An In atom (bonded to 6 O; to 5 O without the defect; 2.84 Å from the defect) at two interstitial H from a split H2 (charge 0; as one H on metal and a hydroxyl; the metals nearest to either H are In at 1.8 Å, Ga at 2.6 Å, In at 2.7 Å, In at 2.7 Å and In at 2.8 Å) in amorphous InGaO_x (In/Ga = 2/1) was studied in LAK on r2SCAN geometries (remark: such values missed their lab check, which had only other elements; a learned potential made the glass; the sign means little, as η is near 1), where its indium-115 quadrupolar coupling C_Q equals 138 MHz.
An In atom (bonded to 6 O at 2.13 to 2.41 Å) in amorphous In-Zn oxide (In:Zn = 5:1) (defect-free, quenched sample 5) was studied in LAK on r2SCAN geometries (remark: such values missed their lab check, which had only other elements; a learned potential made the glass), where its indium-115 quadrupolar coupling C_Q equals -174 MHz.
Within LAK on r2SCAN geometries, an In atom (bonded to 5 O; to 4 O without the defect; 3.80 Å from the defect) at an O vacancy (charge 0; the missing O was bonded to 2 In and 2 Ga; nearest metals Ga at 1.7 Å, In at 2.3 Å, Ga at 2.4 Å, In at 2.5 Å and Ga at 3.5 Å) in amorphous InGaO_x (In/Ga = 3/1) (remark: such values missed their lab check, which had only other elements; a learned potential made the glass; the structure isn't a minimum in HSE06; it may ionize in a larger cell) is found to have an indium-115 quadrupolar coupling C_Q of -162 MHz.
An In atom (bonded to 5 O at 2.08 to 2.23 Å) in In<sub>2</sub>O<sub>3</sub> in the amorphous state (quenched structure 7, no defects) was studied in r2SCAN with semicore states (remark: such values missed their lab check, which had only other elements; a learned potential made the glass), where its indium-115 quadrupolar coupling C_Q equals 304 MHz.
Within LAK on r2SCAN geometries, an In atom (bonded to 5 O at 2.10 to 2.29 Å) in amorphous 5:1:6 indium-gallium-zinc oxide (quenched structure 6, no defects) (remark: such values missed their lab check, which had only other elements; a learned potential made the glass) is found to have an indium-115 quadrupolar coupling C_Q of -223 MHz.
An In atom (neighbours O at 2.09, 2.11, 2.11, 2.16 and 2.36 Å; H at 1.98 Å; nearest metal Zn at 3.31 Å; 1.95 Å from the defect) at an O vacancy holding one H (charge +1; as H on metal; the missing O was bonded to 3 In and 1 Zn; nearest metals In at 1.9 Å, In at 2.3 Å, In at 2.3 Å, Zn at 2.7 Å and In at 3.3 Å) in amorphous InZnO_x (In/Zn = 2/1) was studied in r2SCAN meta-GGA (remark: such values missed their lab check, which had only other elements; a learned potential made the glass; the sign means little, as η is near 1), where its indium-115 quadrupolar coupling C_Q equals 133 MHz and its η (EFG) equals 1.
Within LAK on r2SCAN geometries, an In atom (neighbours O at 2.03, 2.08, 2.09 and 2.10 Å; nearest metal In at 3.13 Å; 2.41 Å from the defect) at an O vacancy (charge +2; the missing O was bonded to 4 In; nearest metals In at 2.2 Å, In at 2.4 Å, In at 2.5 Å, In at 2.7 Å and In at 3.6 Å) in amorphous 4:1:1 indium-gallium-zinc oxide (remark: such values missed their lab check, which had only other elements; a learned potential made the glass) is found to have an indium-115 quadrupolar coupling C_Q of -197 MHz and a η (EFG) of 0.66.
Within HSE06 on r2SCAN geometries, an In atom (bonded to 6 O; 3.98 Å from the defect) at an O vacancy with one H 3.4 Å away (charge -1; as H on metal; the missing O was bonded to 3 In and 1 Ga; the metals nearest to the vacant site are Ga at 1.5 Å, Zn at 1.9 Å, Ga at 2.2 Å, Zn at 3.2 Å and Ga at 3.3 Å) in InGaZnO<sub>4</sub> in the amorphous state (remark: such values missed their lab check, which had only other elements; a learned potential made the glass; metals trap two of the electrons, and in HSE06 such forms are almost never as stable as charge +1; the sign means little, as η is near 1) is found to have an indium-115 quadrupolar coupling C_Q of 151 MHz.
An In atom (bonded to 6 O at 2.07 to 2.33 Å) in amorphous 3:2:1 indium-gallium-zinc oxide (quenched structure 6, no defects) was studied in LAK on r2SCAN geometries (remark: such values missed their lab check, which had only other elements; a learned potential made the glass), where its indium-115 quadrupolar coupling C_Q equals 175 MHz.
An In atom (bonded to 5 O; 3.57 Å from the defect) at an O vacancy holding one H (charge -1; as H on metal; the missing O was bonded to 2 In and 2 Zn; nearest metals Zn at 1.9 Å, In at 2.1 Å, Zn at 2.4 Å, In at 2.5 Å and Zn at 2.9 Å) in amorphous In-Zn oxide (In:Zn = 1:2) was studied in r2SCAN meta-GGA (remark: such values missed their lab check, which had only other elements; a learned potential made the glass; it may ionize in a larger cell; metals trap two of the electrons, and in HSE06 such forms are almost never as stable as charge +1; includes a lasting rearrangement of the glass; the sign means little, as η is near 1), where its indium-115 quadrupolar coupling C_Q equals 185 MHz and its η (EFG) equals 0.96.
An In atom (bonded to 6 O; 3.84 Å from the defect) at an O vacancy with one H 3.1 Å away (charge -1; as H on metal; the missing O was bonded to 4 In; the metals nearest to the vacant site are In at 1.7 Å, In at 1.9 Å, In at 2.2 Å, In at 3.1 Å and In at 3.7 Å) in amorphous 10:1:1 indium-gallium-zinc oxide was studied in HSE06 on r2SCAN geometries (remark: such values missed their lab check, which had only other elements; a learned potential made the glass; it may ionize in a larger cell; metals trap two of the electrons, and in HSE06 such forms are almost never as stable as charge +1), where its indium-115 quadrupolar coupling C_Q equals -145 MHz.
An In atom (bonded to 5 O; 3.39 Å from the defect) at an O vacancy holding one H (charge +1; as H on metal; the missing O was bonded to 1 In and 2 Ga; nearest metals Ga at 1.6 Å, In at 2.2 Å, Ga at 2.8 Å, In at 3.4 Å and Ga at 3.6 Å) in amorphous InGaO_x (In/Ga = 1/1) was studied in LAK on r2SCAN geometries (remark: such values missed their lab check, which had only other elements; a learned potential made the glass; includes a lasting rearrangement of the glass), where its indium-115 quadrupolar coupling C_Q equals 230 MHz.